| Formula | Space group | System | Method | Remark | Result |
|---|---|---|---|---|---|
| ZrSnO3 | R-3 | - | r2SCAN+U+rVV10 | - | Γ_4ph/Γ_total of heat-carrying phonons at 300 K (r2SCAN+U, BTE) 5.1 %; MFP above which phonons contribute half of κ_L at 300 K from the Boltzmann transport equation with r²SCAN+U 117.2 nm; r2SCAN+U BTE mean phonon thermal conductivity at 300 K neglecting phonon-isotope scattering 11.20 W m-1 K-1 |
| CaHg4 | I4/m | - | r2SCAN+rVV10 | - | E_f -0.35 eV per atom |
| cryptomelane KMn6O12 | I4/m | - | an independent-particle absorption spectrum (r2SCAN, shifted to HSE06's gap) | by direct transitions alone, 0.07 eV above the indirect gap | absorption onset (α = 1 μm⁻¹) 1.51 eV |
| Hf2Ge | I4/mcm | (112) slab | r²SCAN | - | electron work function 3.67 eV |
| Y9AlGe3S21 | R3 | - | r²SCAN | - | V/N 21.4 Å3/atom |
| Y(OH)S | P21/m | - | r²SCAN | - | total magnetic moment per atom 0.00 μ_B/atom |
| V8Sn | R-3 | (12-32) slab | PBEsol | - | γ_surf 2.52 J/m2 |
| Nd3ScO6 | R-3 | - | HSE06 | 4f levels left out | theoretical minimum direct band gap 5.88 eV |
| Ga2Al4O9 | P-3c1 | - | r²SCAN | - | modulus of rigidity (G) 140 GPa; elastic modulus 354 GPa |
| Sc6TeSe5 | C2/m | - | r²SCAN | - | E_f -1.71 eV per atom |
| Ni8Rh3 | C2/m | (31-2) slab | r²SCAN | - | γ_surf 2.02 J/m2 |
| RbPt4O8 | R-3m | - | HSE06 | the magnetic order is undecided | largest atomic magnetic moment 0.18 μ_B; volume magnetization μ_0M 0.05 T; E(lowest non-FM order) − E(FM) 0.0 meV per magnetic atom |